{"compound": "diffusion of the interstitial F along the (101)[010] symmetric tilt grain boundary in θ-CuAl2", "method": "r2SCAN", "remark": "not checked against measurements; a lower structure of the clean boundary exists", "segregation energy relative to the same defect in bulk CuAl2 (negative = favourable) [eV]": -0.65}